At the r²SCAN level, orthorhombic lanthanum nickel germanide (LaNi₅Ge₂) in #71 shows a resistivity at 300 K of a square wire 8 nm wide in r2SCAN, with any correction for spin-orbit coupling of 53.0 μΩ cm, a Drude lifetime of the electrons at 300 K in r2SCAN, with any correction for spin-orbit coupling of 13.5 fs, a phonon-limited resistivity at 77 K by Ziman's formula in r2SCAN, with any correction for spin-orbit coupling of 7.70 μΩ cm, a plasma energy in r2SCAN, with any correction for spin-orbit coupling of 2.95 eV, a rise of the phonon-limited resistivity with temperature at 300 K in r2SCAN, with any correction for spin-orbit coupling of 0.353 % per K and a ratio of the highest to the lowest resistivity by direction in r2SCAN, with any correction for spin-orbit coupling of 1.57.
At the r²SCAN level, hexagonal vanadium molybdenum carbide (V₂MoC₃) in #187 (spin-orbit: if heavy) shows a resistivity at 300 K of a square wire 8 nm wide in r2SCAN, with any correction for spin-orbit coupling of 48.3 μΩ cm.
At the r²SCAN level, CsCl-type CuBe (spin-orbit: if heavy) shows a resistivity at 300 K of a square wire 8 nm wide in r2SCAN, with any correction for spin-orbit coupling of 9.8 μΩ cm.
At the r²SCAN level, tetragonal ruthenium aluminum germanide (Ru₄AlGe₃) in #123 shows a resistivity at 300 K of a square wire 8 nm wide in r2SCAN, with any correction for spin-orbit coupling of 17.9 μΩ cm, a Drude lifetime of the electrons at 300 K in r2SCAN, with any correction for spin-orbit coupling of 16.5 fs, a phonon-limited resistivity at 77 K by Ziman's formula in r2SCAN, with any correction for spin-orbit coupling of 1.41 μΩ cm, a plasma energy in r2SCAN, with any correction for spin-orbit coupling of 6.17 eV, a rise of the phonon-limited resistivity with temperature at 300 K in r2SCAN, with any correction for spin-orbit coupling of 0.356 % per K and a ratio of the highest to the lowest resistivity by direction in r2SCAN, with any correction for spin-orbit coupling of 1.24.
According to r²SCAN, MAX-phase Nb₂GaC (spin-orbit: if heavy) has a resistivity at 300 K of a square wire 8 nm wide in r2SCAN, with any correction for spin-orbit coupling of 28.8 μΩ cm.
At the r²SCAN level, Zr2Ge in I4/mcm shows a resistivity at 300 K of a square wire 8 nm wide in r2SCAN, with any correction for spin-orbit coupling of 17.9 μΩ cm, a Drude lifetime of the electrons at 300 K in r2SCAN, with any correction for spin-orbit coupling of 16.5 fs, a phonon-limited resistivity at 77 K by Ziman's formula of 2.89 μΩ cm, a plasma energy in r2SCAN, with any correction for spin-orbit coupling of 3.73 eV, a rise of the phonon-limited resistivity with temperature at 300 K in r2SCAN, with any correction for spin-orbit coupling of 0.368 % per K and a ratio of the highest to the lowest resistivity by direction in r2SCAN, with any correction for spin-orbit coupling of 2.77.
At the r²SCAN level, hexagonal intermetallic YCu₂Zn in #194 (spin-orbit: if heavy) shows a resistivity at 300 K of a square wire 8 nm wide in r2SCAN, with any correction for spin-orbit coupling of 27.7 μΩ cm.
At the r²SCAN level, Ti2AlO in P63/mmc (spin-orbit: if heavy) shows a resistivity at 300 K of a square wire 8 nm wide in r2SCAN, with any correction for spin-orbit coupling of 61.0 μΩ cm.
According to r²SCAN, rhombohedral palladium aluminum oxide (PdAlO₂) in #166 (spin-orbit: if heavy) has a resistivity at 300 K of a square wire 8 nm wide in r2SCAN, with any correction for spin-orbit coupling of 10.8 μΩ cm.
According to r²SCAN, orthorhombic yttrium nickel sulfide (Y₂NiS) in #63 has a resistivity at 300 K of a square wire 8 nm wide in r2SCAN, with any correction for spin-orbit coupling of 48.8 μΩ cm, a Drude lifetime of the electrons at 300 K in r2SCAN, with any correction for spin-orbit coupling of 8.9 fs, a phonon-limited resistivity at 77 K by Ziman's formula in r2SCAN, with any correction for spin-orbit coupling of 10.43 μΩ cm, a plasma energy in r2SCAN, with any correction for spin-orbit coupling of 3.06 eV, a rise of the phonon-limited resistivity with temperature at 300 K in r2SCAN, with any correction for spin-orbit coupling of 0.355 % per K and a ratio of the highest to the lowest resistivity by direction in r2SCAN, with any correction for spin-orbit coupling of 6.85.
At the r²SCAN level, trigonal Nb₂CH in #156 (spin-orbit: if heavy) shows a resistivity at 300 K of a square wire 8 nm wide in r2SCAN, with any correction for spin-orbit coupling of 25.1 μΩ cm.
According to r²SCAN, trigonal Sc₄AsSe₃ in #164 (spin-orbit: if heavy) has a resistivity at 300 K of a square wire 8 nm wide in r2SCAN, with any correction for spin-orbit coupling of 40.5 μΩ cm.
At the r²SCAN level, orthorhombic intermetallic MgAg₃ in #59 (spin-orbit: if heavy) shows a resistivity at 300 K of a square wire 8 nm wide in r2SCAN, with any correction for spin-orbit coupling of 14.5 μΩ cm.
According to r²SCAN, tetragonal intermetallic Ni₂Cu₅Al in #123 (spin-orbit: if heavy) has a resistivity at 300 K of a square wire 8 nm wide in r2SCAN, with any correction for spin-orbit coupling of 15.4 μΩ cm.
At the r²SCAN level, hexagonal scandium selenide (ScSe) in #194 (spin-orbit: if heavy) shows a resistivity at 300 K of a square wire 8 nm wide in r2SCAN, with any correction for spin-orbit coupling of 32.4 μΩ cm.
According to r²SCAN, Zr2N in P42/mnm (spin-orbit: if heavy) has a resistivity at 300 K of a square wire 8 nm wide in r2SCAN, with any correction for spin-orbit coupling of 22.3 μΩ cm.
According to r²SCAN, Sc2MgZrB4N2 in R-3m (spin-orbit: if heavy) has a resistivity at 300 K of a square wire 8 nm wide in r2SCAN, with any correction for spin-orbit coupling of 27.0 μΩ cm.
At the r²SCAN level, orthorhombic zirconium aluminum nitride (Zr₄AlN₂) in #63 shows a resistivity at 300 K of a square wire 8 nm wide in r2SCAN, with any correction for spin-orbit coupling of 29.7 μΩ cm, a Drude lifetime of the electrons at 300 K in r2SCAN, with any correction for spin-orbit coupling of 11.1 fs, a phonon-limited resistivity at 77 K by Ziman's formula in r2SCAN, with any correction for spin-orbit coupling of 4.49 μΩ cm, a plasma energy in r2SCAN, with any correction for spin-orbit coupling of 3.27 eV, a rise of the phonon-limited resistivity with temperature at 300 K in r2SCAN, with any correction for spin-orbit coupling of 0.408 % per K and a ratio of the highest to the lowest resistivity by direction in r2SCAN, with any correction for spin-orbit coupling of 3.86.
According to r²SCAN, tetragonal intermetallic PdCu₃ in #139 (spin-orbit: if heavy) has a resistivity at 300 K of a square wire 8 nm wide in r2SCAN, with any correction for spin-orbit coupling of 17.4 μΩ cm.
At the r²SCAN level, orthorhombic Ti₂MoGeC in #63 (spin-orbit: if heavy) shows a resistivity at 300 K of a square wire 8 nm wide in r2SCAN, with any correction for spin-orbit coupling of 53.0 μΩ cm.
At the r²SCAN level, CaCu2Ga in Pna21 shows a resistivity at 300 K of a square wire 8 nm wide in r2SCAN, with any correction for spin-orbit coupling of 27.1 μΩ cm, a Drude lifetime of the electrons at 300 K in r2SCAN, with any correction for spin-orbit coupling of 19.4 fs, a phonon-limited resistivity at 77 K by Ziman's formula in r2SCAN, with any correction for spin-orbit coupling of 3.89 μΩ cm, a plasma energy in r2SCAN, with any correction for spin-orbit coupling of 3.29 eV, a rise of the phonon-limited resistivity with temperature at 300 K in r2SCAN, with any correction for spin-orbit coupling of 0.357 % per K and a ratio of the highest to the lowest resistivity by direction in r2SCAN, with any correction for spin-orbit coupling of 4.38.
At the r²SCAN level, Ti₃InC₂ MAX phase (spin-orbit: if heavy) shows a resistivity at 300 K of a square wire 8 nm wide in r2SCAN, with any correction for spin-orbit coupling of 22.5 μΩ cm.
At the r²SCAN level, orthorhombic intermetallic CaPd in #63 (spin-orbit: if heavy) shows a resistivity at 300 K of a square wire 8 nm wide in r2SCAN, with any correction for spin-orbit coupling of 30.7 μΩ cm.
At the r²SCAN level, trigonal intermetallic RhCuAl₃ in #156 (spin-orbit: if heavy) shows a resistivity at 300 K of a square wire 8 nm wide in r2SCAN, with any correction for spin-orbit coupling of 23.0 μΩ cm.
According to r²SCAN, cubic nickel boride (Ni₂B) in #225 (spin-orbit: if heavy) has a resistivity at 300 K of a square wire 8 nm wide in r2SCAN, with any correction for spin-orbit coupling of 20.4 μΩ cm.
According to r²SCAN, orthorhombic zirconium beryllium boride (Zr₄BeB₇) in #35 has a resistivity at 300 K of a square wire 8 nm wide in r2SCAN, with any correction for spin-orbit coupling of 23.5 μΩ cm, a Drude lifetime of the electrons at 300 K in r2SCAN, with any correction for spin-orbit coupling of 28.7 fs, a phonon-limited resistivity at 77 K by Ziman's formula in r2SCAN, with any correction for spin-orbit coupling of 0.37 μΩ cm, a plasma energy in r2SCAN, with any correction for spin-orbit coupling of 4.91 eV, a rise of the phonon-limited resistivity with temperature at 300 K of 0.504 % per K and a ratio of the highest to the lowest resistivity by direction in r2SCAN, with any correction for spin-orbit coupling of 1.20.
At the r²SCAN level, Ti2SiN in P63/mmc (spin-orbit: if heavy) shows a resistivity at 300 K of a square wire 8 nm wide in r2SCAN, with any correction for spin-orbit coupling of 17.5 μΩ cm.
At the r²SCAN level, rhombohedral sodium fluoride (Na₄F) in #166 (spin-orbit: if heavy) shows a resistivity at 300 K of a square wire 8 nm wide in r2SCAN, with any correction for spin-orbit coupling of 14.1 μΩ cm.
At the r²SCAN level, hexagonal barium palladium silicide (Ba₃PdSi₅) in #189 (spin-orbit: if heavy) shows a resistivity at 300 K of a square wire 8 nm wide in r2SCAN, with any correction for spin-orbit coupling of 173.2 μΩ cm.
According to r²SCAN, CuBeSe2 in P-4m2 (spin-orbit: if heavy) has a resistivity at 300 K of a square wire 8 nm wide in r2SCAN, with any correction for spin-orbit coupling of 40.0 μΩ cm.
At the r²SCAN level, Ti2Ge2N5 in P-3m1 (spin-orbit: if heavy) shows a resistivity at 300 K of a square wire 8 nm wide in r2SCAN, with any correction for spin-orbit coupling of 84.9 μΩ cm.
At the r²SCAN level, Pd3Ag2Zn in P4/mmm (spin-orbit: if heavy) shows a resistivity at 300 K of a square wire 8 nm wide in r2SCAN, with any correction for spin-orbit coupling of 18.6 μΩ cm.